PIO4 in C2/c was studied in HSE06, where its computed energy gap equals 4.03 eV.

Within HSE06, hexagonal SnNi₆Fe in #187 is found to have a computed energy gap of 0.00 eV.